DFT results

compound  symmetry  case  functional  result
Sc12Hf11WN24  P-3m1  -  DFT-r2SCAN  magnetization M 0.00 μB/atom
chalcopyrite BeSiP2  -  interstitial H  r²SCAN, against HSE06's band edges  depth of the donor charge transition level from the CBM 0.54 eV; EA − EV 1.33 eV; deepest defect level measured from the nearest band edge 0.54 eV; formation energy of interstitial H⁺ with the Fermi level at the valence band maximum 0.93 eV
monoclinic La2Zn3Cl12  C2/c, monoclinic  (021) facet  r²SCAN+rVV10  E_surf 0.28 J/m2
Ca2Hf2N3  R-3m  -  a learned potential, on a structure that the potential relaxed and DFT didn't  equilibrium volume V0 from ML force field relaxation only (no DFT relaxation) 15.91 Å3/atom; E_f (MLIP energy and geometry, not DFT-relaxed) -1.208 eV/atom; MLIP energy above competing phases (MLIP-relaxed structure, no DFT relaxation) 333 meV atom⁻¹
orthorhombic Ba2LaO3  Immm, orthorhombic  -  r²SCAN+rVV10  elastic shear modulus 46 GPa; Young's modulus of elasticity 119 GPa
rhombohedral Na6BaHf2Ti6O20  R-3, rhombohedral  -  r²SCAN+U  formation energy -3.05 eV/atom
monoclinic Li2ZnGaAlS5  P2_1, monoclinic  P on the S site  r²SCAN+rVV10, against HSE06's band edges  deepest defect level measured from the nearest band edge 1.71 eV; depth of the donor charge transition level from the CBM 3.65 eV; EA − EV 1.71 eV; classical energy barrier to non-radiative capture at the defect 1.53 eV; acceptor PL peak energy 1.84 eV
tetragonal NaBa2(O2)3  P4_2/mnm, tetragonal  -  DFT-r2SCAN  volume 17.0 Å3/atom